1. bare β-Ga2O3(010), surface Ga atom (bonded to 3 O, and to N of the adsorbate; 0.1 Å below the adsorbate-free surface's top heavy atom) beside intact adsorbed pyridine, coverage 0.73 per nm²: r²SCAN ΔSCF on r²SCAN+rVV10 geometries (remark: its lab check passed, but had no case like this; the surface is metastable, as it has a lower form) core-level Ga 2p3/2 binding-energy shift (relative to the substrate's own line) -0.11 eV, initial-state part of the Ga 2p3/2 shift (relative to the substrate's own line) -0.05 eV, final-state (screening) part of the Ga 2p3/2 shift (relative to the substrate's own line) -0.06 eV